DFT results

With ωB97M-V//r²SCAN+rVV10, we obtain for the ligand transfer O* + SiF4 → O-SiF3* + F*, which hands F to a top Mg atom (originally bonded to 5 O) on MgO (100) surface, no adsorbates (1.41 nm² slab cell) (remark: not checked against measurements) an E_ads before reaction (negative = bound) of -1.88 eV.